First-principles data

ordered Sn0.25Si0.25Ge0.5 [No. 6] | HSE06 hybrid DFT | energy of mixing from SnGe3 and SnSi3 in the R3m structure: 1.820 meV/atom